Computed values

trigonal Be$_{5}$MgS$_{2}$Te$_{4}$ (P3m1), +3% uniaxial strain along [0001] by PBEsol → strain energy E$_{s}$ 7.252 meV per atom, uniaxial stress (tension positive) 3.684 GPa
trigonal ZnCa$_{2}$Te$_{3}$ (P-3m1) by SCAN+rVV10 → enthalpy of formation -1.2 eV atom⁻¹